r²SCAN run on RuMg in P-6m2 finished: calculated band gap = 0.0 eV
optB88-vdW run on Hf in Fm-3m finished: elastic constant C44 = 63.06 GPa, Drude plasma energy (mean over directions) = 6.503 eV, resistivity times mean free path, ρλ (mean over directions) = 5.951 10⁻¹⁶ Ω m², Poisson's ratio (Hill average) = 0.312, longitudinal speed of sound in a polycrystal = 3.537 km/s, transverse speed of sound in a polycrystal = 1.849 km/s [experiment: Hf (P63/mmc): Poisson's ratio 0.3 (polycrystal, 97% Hf, 2.8% Zr), longitudinal speed of sound 3671 m/s; Hf (hcp, P63/mmc): transverse speed of sound 2000 m/s]
DFT-LDA run on TaWMo₂ in No. 225 finished: density of states within about 0.2 eV of the Fermi level = 0.462 states/eV per atom, mean Fermi velocity = 7.286 10⁵ m/s
GGA-PBEsol run on AlBP₂ in No. 115 finished: density = 2.636 g/cm³, mean distance to the nearest neighbour = 2.111 Å, lattice constant a = 3.470 Å, lattice constant c = 5.217 Å, mean distance from the P site to its 4 nearest neighbours = 2.178 Å
PET-OMAD-S (machine-learned potential) run on MgGeN₂ in No. 156, (0001) plane strained biaxially by -1.5% finished: volume = 12 Å³/atom
MACE-MPA-0 (machine-learned potential) run on Ti₂CuGa in No. 139 (remark: without LO-TO splitting) finished: highest zone-center phonon = 259 cm-1
DFT-LDA run on K2NiF4-type K₂MgF₄ (remark: doubtful: it includes the strain energy of another functional's geometry) finished: formation energy = -3.3 eV/atom
PBE0@PBE run on CaCN₂ in No. 166 finished: calculated smallest direct gap = 6.373 eV